Q: What does rev-vdW-DF2//r²SCAN+rVV10 give for the reaction SiH4(g) → SiH3* + H* (dissociative adsorption) at the two atoms of one dimer (bare Ge and bare Ge) on clean Ge(001)-2×1, strained by −1.5% in its plane (2.48 nm² cell) (remark: not checked against measurements)?
A: The adsorption energy prior to reaction, negative for binding is -0.27 eV and the reaction energy relative to the separated reactants is -1.10 eV.

Task: estimate the RPBE//r²SCAN+rVV10 result for the reaction Si3H8(g) → Si2H5* + SiH3* (dissociative adsorption; the two halves go to facing atoms of two dimer rows) at whichever two nearby dimer atoms give the lowest path (bare Si and bare Si) on clean Si(001)-2×1 (2.36 nm² cell) (remark: not checked against measurements).
Answer: adsorption energy prior to reaction, negative for binding 0.19 eV and E_rxn at the most stable site found (product vs. separated reactants) -1.70 eV

Task: estimate the RPBE//r²SCAN+rVV10 result for the reaction OH* + aniline → NHPh* + H2O (surface group's replacement) on hydroxylated MgO(111), with 13.1 bridging OH per nm² (0.91 nm² cell) (remark: not checked against measurements).
Answer: adsorption energy prior to reaction, negative for binding 0.27 eV

Q: What does HSE06-D3(BJ)//r²SCAN+rVV10 give for the etch step (*Ge)(*GeH)(*Si)SiH + HF(g) → (*Ge)(*GeH)SiHF + *SiH (HF breaking the Si-Si back bond) on hydrogen-passivated Si0.5Ge0.5(100)-2×1 surface with a single H bonded to every dimer atom (at the Si that starts bonded to H at 1.49, Si at 2.36, Ge at 2.40 and Ge at 2.45 Å, whose 2.36 Å bond breaks, 1.22 nm² cell) (remark: not checked against measurements; one random arrangement of the alloy)?
A: The pre-reaction adsorption energy (negative = favorable) is -0.19 eV and the reaction energy from separated reactants to product is -0.44 eV.

Q: What does RPBE//r²SCAN+rVV10 give for the reaction SiH2Cl2(g) + H* → SiH2Cl* + HCl(g) (exchange with a surface group; the two bonds swap partners) at a surface Si atom at a step's edge on vicinal 4H-SiC(000-1) surface with bilayer steps and H termination (2.62 nm² cell) (remark: not checked against measurements)?
A: The adsorption energy prior to reaction, negative for binding is 0.18 eV, the energy of the separated products relative to the separated reactants is 1.17 eV, the reaction energy from separated reactants to adsorbed products, before desorption is 1.18 eV and the desorption energy E_des (gaseous product) is -0.01 eV.

Task: estimate the ωB97M-V//r²SCAN+rVV10 result for the ligand transfer F* + AlCl(CH3)2 → CH3* + AlFCl(CH3), which hands CH3 to a top Zr atom (originally bonded to 6 F) on beta-ZrF4 (100) (1.54 nm² cell) (remark: not checked against measurements).
Answer: pre-reaction adsorption energy, negative for a bound state -1.78 eV, ΔE (separated reactants → separated products) 0.41 eV, reaction energy from the separated reactants to the adsorbed products, before desorption -1.48 eV and desorption energy of the product molecule 1.89 eV

Q: What does rev-vdW-DF2//r²SCAN+rVV10 give for the reaction N-H* + InMe3 → N-InMe2* + CH4 (first ligand exchange) on β-phase Si3N4(0001) with surface group densities of 6.0 nm⁻² (NH2) and 6.0 nm⁻² (NH) (1.50 nm² cell) (remark: not checked against measurements)?
A: The adsorption energy prior to reaction, negative for binding is -0.88 eV, the energy of the separated products relative to the separated reactants is -0.78 eV, the overall reaction energy at the best site found, separated reactants to separated products is -0.98 eV, the reaction energy from separated reactants to adsorbed products, before desorption is -0.92 eV and the desorption energy E_des (gaseous product) is 0.14 eV.

Task: estimate the HSE06-D3(BJ)//r²SCAN+rVV10 result for the reaction O-H* + Ta(NtBu)(NEt2)3 → O-Ta(NtBu)(NEt2)2* + HNEt2 (first ligand exchange) on OH-terminated amorphous InGaZnO4 (6.9 OH/nm²) (1.16 nm² cell) (remark: not checked against measurements; one patch of a glass that a learned potential made).
Answer: adsorption energy prior to reaction, negative for binding -1.68 eV, energy of the separated products relative to the separated reactants -1.77 eV, overall reaction energy at the best site found, separated reactants to separated products -2.45 eV and reaction energy from separated reactants to adsorbed products, before desorption -1.58 eV

Q: What does r²SCAN+rVV10 give for the reaction O-H* + GeCl4 → O-GeCl3* + HCl (first ligand exchange) on (101) surface of α-cristobalite SiO2 with 4.9 Q³ silanols per nm² (1.63 nm² cell) (remark: not checked against measurements)?
A: The adsorption energy prior to reaction (negative values indicate binding) is -0.45 eV, the reaction energy with reactants and products at infinite separation is 0.03 eV, the reaction energy from isolated reactants to adsorbed products (before desorption) is -0.39 eV and the desorption energy of the gaseous byproduct is 0.43 eV.

Q: What does rev-vdW-DF2//r²SCAN+rVV10 give for the reaction O-Hf(NEt2)3* + H2O → O-Hf(NEt2)2(OH)* + HNEt2 (co-reactant's ligand exchange; following O-H* + Hf(NEt2)4 → O-Hf(NEt2)3* + HNEt2; the grafted Hf is bonded to two O of the surface) on hydroxylated HfO2 (monoclinic) (-111), 2.3 terminal + 2.3 bridging OH/nm^2 (1.31 nm² cell) (remark: not checked against measurements)?
A: The adsorption energy prior to reaction, negative for binding is -1.13 eV, the energy of the separated products relative to the separated reactants is -1.21 eV and the reaction energy from separated reactants to adsorbed products, before desorption is -0.38 eV.

Task: estimate the rev-vdW-DF2//r²SCAN+rVV10 result for the etch step HCl(g) → Cl (on 3 Mo) + H (on 3 Mo) (HCl breaking its H-Cl bond) on bare Mo(110) (1.12 nm² cell) (remark: not checked against measurements).
Answer: pre-reaction adsorption energy, negative for a bound state -0.36 eV and reaction energy from the separated reactants to the product -2.39 eV

Task: estimate the HSE06-D3(BJ)//r²SCAN+rVV10 result for the reaction N-H* + AlEt3 → N-AlEt2* + C2H6 (first ligand exchange) on AlN(10-10) with NH2 on every surface Al and H on every surface N, one per atom (0.93 nm² cell) (remark: not checked against measurements).
Answer: adsorption energy prior to reaction, negative for binding -1.72 eV, energy of the separated products relative to the separated reactants -2.36 eV, overall reaction energy at the best site found, separated reactants to separated products -2.80 eV, reaction energy from separated reactants to adsorbed products, before desorption -2.70 eV and desorption energy E_des (gaseous product) 0.34 eV

Task: estimate the HSE06-D3(BJ)//r²SCAN+rVV10 result for the reaction O-H* + SnMe(NMe2)3 → O-SnMe(NMe2)2* + HNMe2 (first ligand exchange) on hydroxylated wurtzite ZnO(0001), with 5.6 bridging OH per nm² (1.08 nm² cell) (remark: not checked against measurements; the polar slab has an unscreened field).
Answer: adsorption energy prior to reaction, negative for binding -1.99 eV, energy of the separated products relative to the separated reactants -1.73 eV, reaction energy from separated reactants to adsorbed products, before desorption -2.14 eV and desorption energy E_des (gaseous product) 0.41 eV

Task: estimate the r²SCAN+rVV10 result for the reaction GaCH3(g) + NH2* → NH(GaH(CH3))* (insertion in a surface bond) at a surface Ga atom on otherwise H-covered GaN(0001) (H on three top atoms in four, a neighbouring Ga bears H, 1.05 nm² cell) (remark: not checked against measurements; the surface rearranged as it relaxed).
Answer: adsorption energy prior to reaction, negative for binding -3.10 eV and reaction energy relative to the separated reactants -2.24 eV

Task: estimate the HSE06-D3(BJ)//r²SCAN+rVV10 result for the ligand transfer F* + SiCl2(CH3)2 → Cl* + SiFCl(CH3)2, which hands Cl to a top Hf atom (originally bonded to 6 F) on amorphous HfF4 (a-HfF4) (1.39 nm² cell) (remark: not checked against measurements; one site of one small amorphous model).
Answer: pre-reaction adsorption energy, negative for a bound state -0.80 eV, ΔE (separated reactants → separated products) -0.27 eV, reaction energy from the separated reactants to the adsorbed products, before desorption -0.98 eV and desorption energy of the product molecule 0.70 eV

Task: estimate the r²SCAN+rVV10 result for the ligand transfer O* + Hhfac → O-H* + hfac*, which hands hfac to a top Cu atom (originally bonded to 3 O) on unpassivated CuO(111) surface (1.39 nm² cell) (remark: not checked against measurements; r2SCAN+rVV10 distorts this crystal's cell).
Answer: pre-reaction adsorption energy, negative for a bound state -1.19 eV, reaction energy from the separated reactants to the product -2.29 eV and reaction energy (from the separated reactants to the product, in the surface's lowest form found) -2.42 eV

Q: What does ωB97M-V//r²SCAN+rVV10 give for the ligand transfer O* + SF4 → O-SF3* + F*, which hands F to a top Ti atom (originally bonded to 5 O) on bare anatase TiO2(101) (1.55 nm² cell) (remark: not checked against measurements; a ligand has nearly transferred in the adsorbed state)?
A: The pre-reaction adsorption energy, negative for a bound state is -1.02 eV.